crystal; case; functional; remark; trapping energy of the defect at the domain wall, positive if attractive [eV]; magnitude of the defect energy difference between the two domains [eV]
V_O at the 180° (010) domain wall in orthorhombic Pca2_1 HfO2; with the tetragonal pattern reversed and the polar layers in register, which is locally Pbca, at +1% biaxial strain across the polar axis, charge 0, defect at (0.25, 0.25, 0.25) of the non-polar parent's cell, 4-fold O site, one defect per 53 Å² of wall; HSE06 on r2SCAN+rVV10 geometries; not checked against measurements; 0.007; 0.000